Computed values

Calculations on GdRuPb (No. 189) with r2SCAN meta-GGA yield a magnetic moment of 2.33 μB/atom.
With r2SCAN meta-GGA, we obtain for RbTlBi$_2$O$_4$ (No. 5) a magnetic moment of 0.00 μB/atom.
With r2SCAN meta-GGA, we obtain for Sr$_2$TaMoO$_6$ (No. 11) a magnetic moment of 0.00 μB/atom.
Calculations on K2Ni2TeO6 (Cmcm) with r²SCAN+U yield a magnetic moment of 0.00 μB/atom.
With r²SCAN+rVV10, we obtain for Rb$_7$Br$_9$ (No. 10) a magnetic moment of 0.00 μB/atom.
With r2SCAN meta-GGA, we obtain for SrMgPd3Ge (P-6m2) a magnetic moment of 0.00 μB/atom.
Calculations on NaYF$_4$ (No. 31) with DFT (PBE) yield a magnetic moment of 0.00 μB/atom.
Calculations on Sr$_2$AgSb (No. 225) with r²SCAN+rVV10 yield a magnetic moment of 0.00 μB/atom.
With r²SCAN+rVV10, we obtain for ThTl$_2$Po$_3$ (No. 12) a magnetic moment of 0.00 μB/atom.
With r2SCAN meta-GGA, we obtain for Li3AlF6 (P21/c) a magnetic moment of 0.00 μB/atom.
Calculations on La$_2$ThSnTe$_3$ (No. 9) with r²SCAN+rVV10 yield a magnetic moment of 0.00 μB/atom.
Calculations on TlBi2InTe4 (R-3m) with r²SCAN+rVV10 yield a magnetic moment of 0.00 μB/atom.
With r2SCAN meta-GGA, we obtain for SrMn$_2$SiAs (No. 123) a magnetic moment of 0.00 μB/atom.
With r2SCAN meta-GGA, we obtain for Hf$_3$Zr$_2$Ir$_{13}$Pd$_2$ (No. 123) a magnetic moment of 0.00 μB/atom.
With r2SCAN meta-GGA, we obtain for LiPrPb6 (Fm-3m) (remark: 4f moments left out) a magnetic moment of 0.00 μB/atom.
With r²SCAN+U, we obtain for Fe$_3$Cr$_7$O$_{16}$ (No. 6) a magnetic moment of 0.15 μB/atom.